Computed values

When an N atom (in a molecule with no bond to the surface; bonded to 2 C and Hf; accepting an H bond from O; one of 3 alike) of intact adsorbed HfCp(NMe2)3 on hydroxylated α-cristobalite SiO2(101) (single silanols, 4.9 OH/nm²) (areal coverage of 0.61 per square nanometer) is calculated with PBEsol ΔSCF on r2SCAN+rVV10 geometries (remark: not checked against measurements), the binding-energy shift of the N 1s photoelectron line from that of N with 2 C and one Hf as bonded neighbours in the gaseous HfCp(NMe2)3 precursor is 0.88 eV.
We ran r2SCAN molecular dynamics on one impact of a neutral 15 eV He atom on clean (100) surface of tungsten (incident along the normal, on a line that passes 1.21 Å from W at the top and 1.58 Å from W at the top, slab at 0 K) (remark: not checked against measurements; one trajectory, not a mean) and found that its number of the slab's bonds left broken (between the atoms that remain, after relaxing) is 0.00.
When an H atom (of a hydroxyl; nearest O at 0.966 and 2.90 Å; its O has In at 2.23 Å (which has 5 O), In at 2.26 Å (5 O), Zn at 2.37 Å (4 O)) at interstitial H (charge +1; as a hydroxyl; nearest metals In at 2.7 Å, In at 2.8 Å, Zn at 2.9 Å, In at 3.2 Å and In at 3.6 Å) in InGaZnO4 in a low-density amorphous state at 4.75 g/cm³ is calculated with r²SCAN (remark: such values missed their lab check, which had only other elements; a learned potential made the glass; includes a lasting rearrangement of the glass), the nuclear quadrupole coupling constant C_Q of ²H is 0.308 MHz and the quadrupolar asymmetry parameter η_Q is 0.02.
When the gas-phase ion-pair formation e⁻ + GeHMe2Cl → GeHMeCl⁺ + CH3⁻ + e⁻ is calculated with PBE0-D3(BJ)//ωB97X-D3(BJ) (remark: not checked against measurements), the thermochemical reaction threshold ΔE(0 K) is 10.80 eV.
We ran ωB97M-V/SMD//B3LYP-D4 on the aqueous cleavage of the Si-O bond of Si(OPO(OH)2)(OSiH3)2-OSiH3 (a cluster model of SiO2) by OH⁻ (3 additional explicit water molecules, 1 M etchant, associative mechanism) (remark: this method missed its lab check) and found that its Gibbs free energy of the reactant complex relative to the separated reactants at 25 °C is -81.0 kJ mol⁻¹, its ΔG‡(TS1) vs. separated reactants (Si–O formation + H transfer, 25 °C) is -44.6 kJ mol⁻¹, its Gibbs free energy of the intermediate (adduct) relative to the separated reactants at 25 °C is -61.2 kJ mol⁻¹, its Gibbs free energy of TS2 (Si–O bond cleavage with H transfer) relative to the separated reactants at 25 °C is -36.6 kJ mol⁻¹ and its product-complex free energy at 25 °C, referenced to the free reactants is -82.8 kJ mol⁻¹.
We ran ωB97M-V//ωB97X-D3(BJ) on the gas-phase dissociation Cu(O2CH)2⁻ (rearranged) → Cu(O2CH)⁻ (rearranged) + O2CH (remark: not checked against measurements; the double hybrid and the other functionals disagree) and found that its dissociation energy at 0 K is 5.26 eV.
We ran DD-PBE0 on HSE06 geometries on a C interstitial adjacent to a C interstitial in cubic diamond (carbon) (charge +1, spin 1/2, about C2h symmetry, nucleus: C with 4 C at 1.41 to 1.60 Å, 1.98 Å from the atom with the most spin, mean of 2 alike) and found that its isotropic ¹³C hyperfine coupling constant is 32.8 MHz, its axial component b of the carbon-13 hyperfine tensor (A∥ = a + 2b) is 2.75 MHz and its spin-up minus spin-down electron count in the atom's Voronoi cell is 0.021 electrons.
We ran r2SCAN+rVV10 on rescaled rev-vdW-DF2 geometries on substitutional H at a top-layer Si site of Co/Si-terminated CoSi(100) (H sits at the side of the vacancy, whose formation is included) (remark: the same calculation in rev-vdW-DF2 missed its lab check on pure metals; the slab may have a lower magnetic state; run without spin, though it may be magnetic) and found that its energy of the impurity at this site relative to the same kind of site 4.4 Å deep (negative means more stable here) is -0.37 eV.
We ran r2SCAN+rVV10 on a C atom (in C2H4O2; bonded to 3 H and C) of reacted acetic acid (inserted into a surface Si-Si bond) on H–Si(100)(2×1) with one Si–H bond per dimer atom (areal coverage of 0.85 per square nanometer) (remark: other products may be lower) and found that its smallest bond length d(C–H) is 1.09 Å, its largest bonded C–H distance is 1.10 Å, its bond length d(C-C) is 1.52 Å and its vertical offset Δz from the highest non-H atom of the pre-adsorption surface is 2.8 Å.
We ran ωB97M-V//ωB97X-D3(BJ) on the gas-phase dissociation WSF4⁻ → WSF3⁻ + F (remark: not checked against measurements) and found that its dissociation energy at 0 K is 5.39 eV.
We ran r²SCAN on an ordered alloy with Si on 1 of 8 Ga sites in GaAs (F-43m) (neutral Ga7SiAs8 cell of symmetry F-43m, in tension along [111], other stresses relaxed) and found that its lateral strain in the [1-10] direction at 1% elongation is -0.3 %, its lateral strain in the [1-10] direction at 2.5% elongation is -0.6 %, its lateral strain in the [1-10] direction at 5% elongation is -1.1 %, its lateral strain in the [1-10] direction at 7.5% elongation is -1.5 %, its lateral strain in the [1-10] direction at 10% elongation is -1.8 % and its lateral strain in the [1-10] direction at 12.5% elongation is -2.0 %.
When the N2H4 + Cl → NH2NH + HCl reaction with all species adsorbed on Cu(111) is calculated with rev-vdW-DF2, the stretched N-H bond length in the TS geometry (bond breaking) is 1.72 Å, the H-Cl bond length in the transition state (forming bond) is 1.38 Å, the absolute value of the transition-state imaginary frequency, frozen slab is 100 cm-1, the q_ads(TS), net Bader charge is -0.47 e and the ZPE correction to E_a,fwd is -0.14 eV.
When a free-standing (111) film of 5 cation layers cut from rhombohedral (R3) HfO2 (indexed on a 5.1 × 5.1 × 5.1 Å cell, at +1.5% biaxial strain, bare, faces named by its polarization as cut) is calculated with r2SCAN+rVV10 (remark: not checked against measurements; the film left that phase as it relaxed, and what it became depends on the search), the eff. coordination no., cation layer 1 from the positive-polarization side is 5.6, the eff. coordination no., cation layer 2 from the positive-polarization side is 6.7, the eff. coordination no., cation layer 3 from the positive-polarization side is 6.6, the eff. coordination no., cation layer 4 from the positive-polarization side is 6.7 and the eff. coordination no., cation layer 5 from the positive-polarization side is 5.7.
We ran r2SCAN-D4//ωB97X-D3(BJ) on the gas-phase dissociative ionization e⁻ + Sn(O)Me2 → Sn(O)Me + CH3⁺ + 2 e⁻ (remark: not checked against measurements) and found that its thermochemical reaction threshold ΔE(0 K) is 12.16 eV.
When a free-standing 1.23 nm thick (111) film of CoSi2 (Fm-3m) (12 atomic layers, both faces Si-terminated and cut 0.77 Å above the next Co layer, with 8.2 O atoms/nm² adsorbed in an ordered layer on the top face, 300 K, current along [1-21]) is calculated with RPBE on rescaled r2SCAN geometries (remark: not checked against measurements), the ballistic conductance per unit width at E − E_F = -0.2 eV is 9.98 G₀/nm, the ballistic conductance per unit width at E − E_F = -0.1 eV is 10.3 G₀/nm, the ballistic conductance per unit width at E − E_F = +0.1 eV is 10.1 G₀/nm and the ballistic conductance per unit width at E − E_F = +0.2 eV is 8.97 G₀/nm.
We ran r2SCAN+rVV10 on Sn on B's site beside a vacancy of N in free-standing monolayer h-BN (remark: depends on the cell's size; not checked against measurements) and found that its formation energy when neutral (from α-Sn, α-B and N2 gas) is 8.66 eV.
We ran ωB97M-V//ωB97X-D3(BJ) on the gas-phase dissociative ionization e⁻ + Ti(OiPr)3 → Ti(OiPr)2⁺ + OiPr + 2 e⁻ (remark: not checked against measurements) and found that its thermochemical reaction threshold ΔE(0 K) is 10.81 eV.
When rutile TiO2 with 2 Al_Ti and 1 V_O per 16-f.u. cell (lowest arrangement found, (100) film at -1% biaxial strain, space group Cm, the ideal rutile cell's axes) is calculated with GGA-PBEsol (remark: not checked against measurements; the rutile cell can't hold a distortion that may lower it; the cell is polar, so this may be a frozen ferroelectric's response; undoped rutile TiO2 comes out much too soft; includes local shifts around the defects), the ionic polarisation (point-charge model, formal valences) is 7.9 μC/cm².
We ran LDA on anatase-phase TiO2 with 2 Bi substituted for Ti and 1 O atom removed in a cell of 8 formula units (lowest-energy config. found, stress = 0, SG P-1) (remark: not checked against measurements; the anatase cell is probably only metastable) and found that its calculated bandgap is 2.05 eV.
We ran r²SCAN on a Zn atom (bonded to 4 O; 2.91 Å from the defect) at interstitial H (charge -1; as a hydroxyl; nearest metals Zn at 2.3 Å, Zn at 2.5 Å, Zn at 2.6 Å, In at 2.9 Å and Zn at 2.9 Å) in amorphous In-Ga-Zn-O (In:Ga:Zn = 1:1:2) (remark: not checked against measurements; a learned potential made the glass; it may ionize in a larger cell; metals trap two of the electrons, and in HSE06 such forms are almost never as stable as charge +1; includes a lasting rearrangement of the glass; without the cell's charged background, about 0.2 eV higher per unit of positive charge; with the core hole its sign may differ) and found that its initial-state Zn 1s binding energy relative to the average for zinc in the defect-free film is -0.07 eV and its initial-state Zn 1s core-level shift (CLS) from the same atom's binding energy in the pristine structure is -0.01 eV.
When the etch step *Ti + *OH + HF(g) → *Ti-F + H2O(g) (HF turning OH into H2O, with its F going to Ti; once the site has reacted with 1 HF) on clean tetragonal SrTiO3(001) with TiO2 as the outermost layer (cell area 1.21 nm²) is calculated with r2SCAN+rVV10, the product-state length of the new Ti-F bond is 1.78 Å.
We ran ωB97M-V//ωB97X-D3(BJ) on TaBr5 + N2H4 → Ta(NH2NH)Br4 + HBr (gas-phase protonolysis) (remark: this method missed its lab check on activation energies) and found that its relative enthalpy ΔH of the singlet TS in step 2 of 2 at 298 K (separated reactants as zero) is -46.8 kJ mol⁻¹.
We ran HSE06 on r2SCAN geometries on an In atom (with a share of the trapped electrons; neighbours O at 2.18, 2.21, 2.24 and 2.30 Å; nearest metal Zn at 2.70 Å; 3.6 Å from the defect) at interstitial H (charge -1; as a hydroxyl; nearest metals Zn at 2.3 Å, Zn at 2.4 Å, Zn at 2.5 Å, Zn at 2.7 Å and Zn at 2.9 Å) in amorphous In-Zn-O with In:Zn = 1:3 (remark: such values missed their lab check, which had only other elements; a learned potential made the glass; it may ionize in a larger cell; metals trap two of the electrons, and in HSE06 such forms are almost never as stable as charge +1; includes a lasting rearrangement of the glass) and found that its ¹¹⁵In nuclear quadrupole coupling constant (C_Q) is -126 MHz and its quadrupolar asymmetry parameter η_Q is 0.87.
We ran HSE06-D3(BJ)//r2SCAN+rVV10 on bis(tert-butylimido)bis(dimethylamido)molybdenum adsorbed on a full inhibitor layer of (dimethylamino)trimethylsilane (bound by SiMe3(NMe2) + H* → SiC3H9* + C2H7N; 2.7 per nm²), less one molecule per cell, on non-crystalline Al2O3 with 7.2 surface OH groups per square nanometer (supercell area of 1.11 nm²) (remark: not checked against measurements; crowded by its periodic images; one patch of a glass that a learned potential made; the slab has a lower form) and found that its molecular adsorption energy (negative if bound) is -1.22 eV.